Simulation summary

With RPBE on rescaled r2SCAN geometries, we obtain for a free-standing (11-20) slab, 0.4 nm thick, of Al3Ni2 (space group P-3m1) (2 atomic layers) (remark: this method missed its lab check on elements' work functions) a work function of 4.48 eV.
With RPBE on rescaled r2SCAN geometries, we obtain for a free-standing (0001) slab, 2.99 nm thick, of Ru (space group P63/mmc) (14 atomic layers, with 7.9 H atoms/nm² adsorbed in an ordered layer on the top face) (remark: this method missed its lab check on elements' work functions) a work function (mean of the top and bottom faces) of 4.86 eV.
Calculations on one Sr atom on free-standing graphene with a divacancy whose 4 rim atoms are replaced by N and O in turn (where it lands, in a periodic sheet of 70 atoms) with r2SCAN+rVV10 yield a work function (on the atom's side) of 2.71 eV.
With RPBE on rescaled r2SCAN geometries, we obtain for a freestanding 1.5-nm-diameter nanowire oriented along the [100] direction of Al3Os2 (space group I4/mmm) (40 atoms per repeat, as Al24Os16) (remark: this method missed its lab check on elements' work functions) a work function of 4.06 eV.
With rev-vdW-DF2, we obtain for adsorbed CH3CH(CH2)CH3 on Al/Cu-terminated η2-CuAl(001), axes b < c < a (1.23 nm² cell) a work function (5.7 per nm²) of 4.34 eV and a mean Bader charge per adsorbate (5.7 per nm²) of -0.69 e.
With PBEsol on rescaled r2SCAN geometries, we obtain for a free-standing 0.73 nm thick (100) film of PtAl (space group P213) (6 atomic layers, both faces Al/Pt-terminated and cut 0.92 Å above the next Al/Pt layer, with 4.2 Cl atoms/nm² adsorbed in an ordered layer on the top face) (remark: this method missed its lab check on elements' work functions) a work function (mean of the top and bottom faces) of 5.14 eV.
Calculations on a free-standing 0.44 nm diameter [110] nanowire of Mo3Al (space group Pm-3n) (7 atoms per repeat, as Al2Mo5) with r2SCAN (remark: this method missed its lab check on elements' work functions; magnetic here, unlike the bulk, perhaps spuriously; counted from a Fermi level inside its gap) yield a work function of 3.79 eV.
With rev-vdW-DF2, we obtain for an adlayer of NH on Al-terminated D023-ZrAl3(110) (1.47 nm² cell) (remark: the surface itself rearranges; at best metastable in rev-vdW-DF2) a work function (16.3 per nm²) of 3.60 eV and a mean Bader charge per adsorbate (16.3 per nm²) of -1.55 e.
Calculations on the Nb(110) surface carrying 9.8 adsorbed hydrogen atoms per nm², with no termination before adsorption (0.92 nm² cell) with r2SCAN+rVV10 (remark: this method missed its lab check on level shifts) yield a work function of 4.44 eV and a change in work function from the unmodified surface of -0.25 eV.
With RPBE on rescaled r2SCAN geometries, we obtain for a free-standing (10-11) slab, 1.13 nm thick, of NbSi2 (space group P6222) (29 atomic layers, both faces Si-terminated and cut 0.67 Å above the next Si layer) (remark: this method missed its lab check on elements' work functions; partly reconstructed from the ideal cut) a work function of 4.83 eV.
With PBEsol on rescaled r2SCAN geometries, we obtain for a free-standing 3.07 nm thick (111) film of Al3Sc (space group Pm-3m) (13 atomic layers, with 3.5 O atoms/nm² adsorbed in an ordered layer on the top face) (remark: this method missed its lab check on elements' work functions) a work function (mean of the top and bottom faces) of 4.30 eV.
With r2SCAN, we obtain for a freestanding 1.97-nm-diameter nanowire oriented along the [111] direction of Ta (space group Im-3m) (48 atoms per repeat) (remark: this method missed its lab check on elements' work functions) a work function of 4.50 eV.
With r2SCAN+rVV10, we obtain for the Au(100) surface carrying 8.9 adsorbed chlorine atoms per nm², with no termination before adsorption (1.34 nm² cell) (remark: a rebuilt layer, which a real surface needn't reach; this method missed its lab check on level shifts) a work function of 6.87 eV and a change in work function from the unmodified surface of 1.74 eV.
With r2SCAN+rVV10, we obtain for initially bare NbN(100), after replacing 1.3 N per nm² by 3 F each (0.78 nm² cell) a work function of 5.07 eV and a change in work function from the unmodified surface of 1.90 eV.
With rev-vdW-DF2, we obtain for NO/RuAl(110), Al/Ru-terminated surface (1.01 nm² cell) (remark: at best metastable in rev-vdW-DF2) a work function (9.9 per nm²) of 5.48 eV, a mean Bader charge per adsorbate (9.9 per nm²) of -0.40 e, a work function (15.8 per nm²) of 6.49 eV and a mean Bader charge per adsorbate (15.8 per nm²) of -0.59 e.
With PBEsol on rescaled r2SCAN geometries, we obtain for a free-standing 1.12 nm thick (100) film of TaC (space group Fm-3m) (5 atomic layers) (remark: this method missed its lab check on elements' work functions) a work function of 3.73 eV.
Calculations on a free-standing 0.68 nm thick (112) film of NbAs (space group I41md) (6 atomic layers, unlike faces with the top one Nb-terminated, with 3.2 H atoms/nm² adsorbed in an ordered layer on the top face) with r2SCAN (remark: this method missed its lab check on elements' work functions; magnetic here, unlike the bulk, perhaps spuriously; counted from a Fermi level inside its gap) yield a work function (mean of the top and bottom faces) of 4.30 eV.
Calculations on F adsorbed on clean HfN(100), coverage 14.7 nm⁻² (0.81 nm² cell) with RPBE//r2SCAN+rVV10 (remark: a rebuilt layer, which a real surface needn't reach; r2SCAN+rVV10's magnetism here may be an artefact) yield a work function of 5.53 eV and a change in work function from the unmodified surface of 3.31 eV.
With PBEsol on rescaled r2SCAN geometries, we obtain for a freestanding 0.99-nm-diameter nanowire oriented along the [110] direction of AlOs (space group Pm-3m) (24 atoms per repeat, as Al12Os12) (remark: this method missed its lab check on elements' work functions; partly reconstructed from the ideal cut) a work function of 4.49 eV.
Calculations on a free-standing (110) slab, 4.06 nm thick, of AlSc (space group Pm-3m) (17 atomic layers) with RPBE on rescaled r2SCAN geometries (remark: this method missed its lab check on elements' work functions) yield a work function of 3.53 eV.
With r2SCAN+rVV10, we obtain for initially bare Ir(100), after adsorbing 3.4 N per nm² (1.18 nm² cell) (remark: a rebuilt layer, which a real surface needn't reach; this method missed its lab check on level shifts) a work function of 5.60 eV and a change in work function from the unmodified surface of -0.14 eV.
Calculations on a free-standing 0.23 nm thick (0001) film of Ti (space group P63/mmc) (1 atomic layer) with RPBE on rescaled r2SCAN geometries (remark: this method missed its lab check on elements' work functions) yield a work function of 3.97 eV.
With rev-vdW-DF2//r2SCAN+rVV10, we obtain for a rearranged form of bare C54-TiSi2(001), after adsorbing 11.5 N per nm² (1.57 nm² cell) (remark: a rebuilt layer, which a real surface needn't reach) a work function of 4.71 eV and a change in work function from the unmodified surface of 0.12 eV.